compound; case; functional; remark; defect-induced ΔE_B(Si 2p) (initial state, averaged over 4 atoms 4.4 Å from the defect center) [eV]
SiO2/Si(001); "interstitial H (charge -1; 8.9 Å into the Si from the interface; nearest its centre are H at 0.0 Å, Si at 1.7 Å and Si at 2.5 Å) in a stack"; PBEsol on HSE06 geometries; "atoms' shifts narrowly missed their lab check; one small model of the interface"; -0.27